- Pb4SSe2Te (#8), atomically thin sheet, N = 2 layers: WC (remark: doubtful) ionization potential 4.5 eV
- CoNiSi4 (#166), copper dopant on a nickel site (Cu(Ni)), 1 out of 4: GGA-PBEsol substitution energy 1.8 eV